1. BaCeNCl3 (Ima2), (001) plane strained biaxially by +1.2%: DFT-PBE E_strain 1.147 meV atom⁻¹, mean in-plane stress σ∥ (positive = tensile) 0.677 GPa
2. Cd4ZnTe5 (Imm2), (001) plane strained biaxially by -1%: DFT-PBE E_strain 1.020 meV atom⁻¹, mean in-plane stress σ∥ (positive = tensile) -0.435 GPa
3. SnGeO4 (Cmmm), +0.75% [100]/[001] shear strain: DFT-PBEsol E_strain 0.279 meV atom⁻¹, shear stress 1.096 GPa
4. Na2ZnBr4 (Pnma), (001) biaxial strain, ε∥ = -2.25%, ε⊥ = 0: PET-OMat-S (machine-learned potential) E_strain 2.930 meV atom⁻¹, mean in-plane stress σ∥ (positive = tensile) -0.701 GPa